According to SCAN, CrMoNPdW in Pmmm has a density of states within about 0.4 eV of the Fermi energy of 0.859 states/eV per atom.

According to rMS-RPBEl, the (110) facet of Sc4Y in I4/mmm (7.0 Å film) has a density of states within about 0.2 eV of the Fermi energy of 2.248 states/eV per atom.

At the rev-vdW-DF2 level, F8Mo3O8W in Imm2 shows a formation energy of -2.42 eV/atom.

According to SCAN, the (11-20) facet of Pb2SeSnTe2 in P3m1 (11.1 Å film) has a theoretical Eg (direct) of 0.920 eV.

According to r²SCAN, Ir3Ru in P4/mmm has a density of states within about 0.4 eV of the Fermi energy of 0.879 states/eV per atom.

At the PBEsol level, CaZn2AlSi in I-4m2 shows a density of states within about 0.2 eV of the Fermi energy of 0.186 states/eV per atom.

At the EAM (force field) level, the (101) facet of Au4Ni in I4/m (10.0 Å film) shows an E_surf of 1.32 J/m².

At the PBEsol level, FeCoGaSi in F-43m shows a formation energy of -0.42 eV/atom.